First-principles data

HISS gives a near-interface Ga dangling bond backed by three N, SiO₂ on the polar faces of Al₀.₂₅Ga₀.₇₅N (0.6 Å into the Al0.25Ga0.75N from interface 1, the metal face, (0001), of Al0.25Ga0.75N against SiO2, total charge 0, reaction: Ga-H + H′2 → Ga-H′ + HH′) (remark: one path at one site in one model; more than one step, with one saddle converged; not checked against measurements) a ΔE‡ (forward) of 0.66 eV and a back-reaction barrier, Eb,rev of 0.66 eV. HISS predicts that near-interfacial oxygen vacancy in the HfSiO₄/Si(001) system (7.1 Å into the amorphous HfSiO4 from interface 1, the upper (001) face of Si against HfSiO4, total charge 0, reaction: the O vacancy + H2 → 2 H on its cations) (remark: one path at one site in one model; not checked against measurements) has a ΔE‡ (forward) of 0.70 eV, a back-reaction barrier, Eb,rev of 1.39 eV and a reaction energy of -0.69 eV. DFT (r2SCAN) gives an O vacancy near the HfO₂/SiO₂/Si₀.₇₅Ge₀.₂₅(001) interface (Si₀.₇₅Ge₀.₂₅ strained to Si) (0.7 Å into the amorphous SiO2 from interface 1, the upper (001) face of Si0.75Ge0.25 against SiO2, total charge 0, reaction: Si-Si + HF → Si-F + H-Si) (remark: one path at one site in one model; not checked against measurements) a ΔE‡ (forward) of 1.11 eV. hybrid DFT (HSE06) predicts that a regular Si-N bond near the interface of Si3N4 on Si(001) (1.7 Å into the amorphous Si3N4 from interface 2, total charge 0, reaction: among the atoms of Si-N + H2, a step that breaks H-H and forms Si-H and N-H) (remark: one path at one site in one model; a more direct path may be much lower; not checked against measurements) has a ΔE‡ (forward) of 2.43 eV and a back-reaction barrier, Eb,rev of 1.17 eV.